Computed values

Crystal	System	Functional	Mean strain normal to the load axis [%]
27R-carborundum	+3% [1-100] uniaxial strain	hybrid DFT (HSE06)	-0.401